crystal  symmetry  case  method  result
metallic silver  Fm-3m  Ag-site V impurity at the edge dislocation (b = 1/2⟨110⟩), Burgers vector b = 1/2⟨110⟩, ξ = ⟨112⟩, glide on (111), linear defect density of 1 per 9.9 Å  DFT (PBEsol)  nearest-neighbor distance of V at the dislocation core 2.77 Å; net charge of V at the dislocation core from Löwdin population analysis 0.14 e; Hirshfeld magnetic moment of V at the dislocation core 2.46 μ_B; core-centre distance of the minimum-energy site 6.3 Å; excess Voronoi volume of the lowest-energy site, evaluated in the undecorated dislocation core -1.3 %
columbium  Im-3m  Nb-site V impurity at the edge dislocation (b = 1/2⟨111⟩), Burgers vector b = 1/2⟨111⟩, ξ = ⟨112⟩, glide on (110), linear defect density of 1 per 8.0 Å  DFT (PBEsol)  bulk value of the shortest V bond length 2.79 Å; Löwdin charge of V in the bulk 0.37 e